At the rev-vdW-DF2 level, ring-C6 adsorbed on Ir(211) (ring-C6: a ring of bare carbon atoms) shows a minimum bond length from adsorbed-species carbon to surface iridium of 1.94 Å and a max. C-C bond length (adsorbate) of 1.50 Å.